Computed values

Crystal & Space group & System & Functional & Remark & Volume [Å³ per atom] \\
\hline
TiV$_2$Mn & Fm$\bar{3}$m & - & MS0 & doubtful: a missing or small moment may come from starting with too little spin, or none & 13 \\
Co$_2$PtCu$_2$ & R$\bar{3}$m & - & DFT-PBEsol & - & 12 \\
HfCrN & P4/nmm & +1% uniaxial strain along [001] & DFT-PBEsol & - & 12 \\
Sc$_5$Ag$_4$Cd & P4/mmm & - & r²SCAN-L & - & 20 \\
Ag$_2$In$_3$Bi & Fmm2 & - & DFT-PBEsol & - & 23 \\
Fe$_2$Pt$_5$Ni$_3$ & C2/m & - & EAM (force field) & - & 13 \\
HfNbS$_4$ & P$\bar{3}$m1 & +1.6% uniaxial strain along [1-100] & rVV10 & - & 22 \\
Ag$_2$ZnSiS$_4$ & Pc & at 6 GPa & DFT-HSE06 & - & 19 \\
Ti$_3$Ru$_2$Ir & I4/mmm & +1.2% biaxial strain in the (001) plane & DFT-r2SCAN & - & 15 \\
ZrMg$_2$Ga & I4/mmm & - & DFT-PBEsol & - & 20 \\
SnPb$_5$Se$_5$Te & P2/m & at 3 GPa & DFT-PBEsol & - & 27 \\
Hf$_2$ZrNi$_4$Ge$_2$Si$_2$ & Immm & - & r²SCAN+rVV10 & - & 14 \\